Simulation summary

CdAl4As4Se (R3m, #160) by r2SCAN+D3(BJ) → calculated band gap 1.94 eV
CsAuMgTe2 (Cmme, #67) by PBEsol → shear modulus (Hill average) 7.53 GPa, Young's modulus (Hill average) 19.79 GPa, Poisson's ratio (Hill average) 0.313, longitudinal speed of sound in a polycrystal 2.170 km/s, transverse speed of sound in a polycrystal 1.131 km/s
Al5P2AsBi2 (I-4m2) by mBEEF → hole mass (harmonic mean over directions) 0.361 m_e
Zr3Ir6Fe2Co (C2/m, #12) by HSE06 (remark: doubtful: the cell isn't fully relaxed) → formation energy -0.73 eV per atom
Cd3AsBr3 (Pm, #6) by AM05 → electron effective mass 0.15 electron masses
IrPt4 (I4/m, #87) by mBEEF → volume 14.4 Å³ per atom
K2PdS2 (Cmc21, #36) by HSE06 → calculated band gap 2.30 eV
AlGaSe5 (I-4, #82), under 1.5 GPa pressure by r2SCAN+D3(BJ)-ATM → volume 23.3 Å³ per atom
BaMg2PtSi (I4mm) by PET-OMAD-S (machine-learned potential) → bulk modulus 56 GPa
InAl2NP2 (P3m1, #156), under 4 GPa pressure by rSCAN → calculated smallest direct gap 0.497 eV
YScLu4Ta2O14 (C2/m, #12) by HSE06 (remark: doubtful: the cell and its end members may not have kept one structure) → energy of mixing from YLu2TaO7 and ScLu2TaO7 in the Cmcm structure -3.678 meV/atom
PtAu2 (C2/m), +1.2% uniaxial strain along [100] by HSE06 → volume 16.7 Å³ per atom